Simulation summary

According to r²SCAN+rVV10, TlAgCd2Te3 (space group P63/mmc) has a theoretical electronic band gap of 0.00 eV.
According to r²SCAN+rVV10, LiFeSe2 (space group Pna21) has a net magnetization of 0.00 Bohr magnetons per atom.
At the r²SCAN+rVV10 level, CsCuPoTe2Se (space group P212121) shows an average volume per atom of 33.6 Å3/atom.
At the DFT-HSE06 level, LaNiSb (space group F-43m) shows a theoretical direct band gap of 1.45 eV.